Q: What does rev-vdW-DF2 give for ordered As2Te1.5S1.5 (Cm) ((001)-plane biaxial strain: +2.4%, cell clamped out of plane)?
A: The computed band gap is 0.57 eV.